{"formula": "LaYPd6", "sg": "P4/mmm", "case": "(101) slab", "xc": "r2SCAN meta-GGA", "E_surf [J/m2]": 1.49}